Crystal; Symmetry; System; lab value; Method; Formation energy from the elements [eV atom⁻¹]
ordered MgTe0.25Se0.75; R3m; -; -; r2SCAN+rVV10; -1.3
Sc2Si; Pnma; -; -; r2SCAN+rVV10; -0.7
tetragonal KN3; -; -; formation enthalpy -0.00363 eV/atom (298 K); r2SCAN; -0.2
ZrVMo; Imma; -; -; r2SCAN; -0.1
TiSnO4; Cmmm; -; -; r2SCAN; -2.6
Pt5AlSb; P4/mmm; -; -; r2SCAN; -0.5
LiVN2; Pna21; -; -; r2SCAN; -1.0
Rb2MnF5; P4/mmm; -; -; r2SCAN+U; -3.0
Zr2GaN; P63/mmc; -; -; r2SCAN; -1.3
Ni2FeSbO6; R3; -; -; r2SCAN+U; -1.5
CaSc2Te4; P2/m; -; -; r2SCAN+rVV10; -1.6
CeNiGa6; P4/mmm; -; -; r2SCAN; -0.5
Cs3TlF6; I4/mmm; -; -; r2SCAN; -2.6
NaCa6La; Fm-3m; no spin; -; r2SCAN; 0.1
Rb3AuSn4; Pmmn; -; -; r2SCAN; -0.4
BiInTe; Pnma; -; -; r2SCAN+rVV10; -0.3